Calculated properties

## Pb2Se5SnZn2 (I4mm)
r2SCAN meta-GGA results
heat of formation: -0.47 eV/atom

## Ga3PBi2 (P4/mmm)
r2SCAN meta-GGA results
heat of formation: 0.27 eV/atom

## Ag2AuRbS2 (C2/m), C2/m ordering, 33% unlike pairs
DFT (PBEsol) results
heat of formation: -0.41 eV/atom

## BiPbTe3 (P-31m)
MACE-MPA-0+D3(BJ) (machine-learned potential) results
remark: doubtful: it relaxed to a cell whose proportions differ from the given one's by over 8%
heat of formation: -0.08 eV/atom